Calculated properties

At the rev-vdW-DF2 level, Rh(C2H4)2(acac) on Rh(111) with 7.6 CO nm⁻² preadsorbed (1.57 nm² cell, acac: acetylacetonate) shows a shortest C–Rh bond length between adsorbate and surface of 2.17 Å, a shortest O–Rh bond length between adsorbate and surface of 2.06 Å, a d_max(Rh-C) within the adsorbate of 2.16 Å, a longest carbon-carbon bond length in the adsorbate of 1.51 Å, a d_max(Rh-O) within the adsorbate of 2.11 Å and a d_max(C-O) within the adsorbate of 1.40 Å.